Computed values

vdW-DF-cx gives BaSrHf2O6 (P4/mmm) (remark: doubtful) a reciprocal of the direction-averaged inverse hole effective mass of 1.208 mₑ.

PET-MAD-S 1.6 (machine-learned potential) predicts that SrNbNO2 (P4mm) has a cell volume per atom of 13.9 Å3/atom.